DFT results

At the PBEsol level, InGaN2 [P3m1] (+2% biaxial strain in the (0001) plane, other dimensions held) (remark: without LO-TO splitting) shows a top optical phonon of 615 cm-1.
According to HSE06@PBE, Zr3Se2S4 [P-1] (on the lattice of Sn3Se2S4) has a calculated smallest direct gap of 2.171 eV.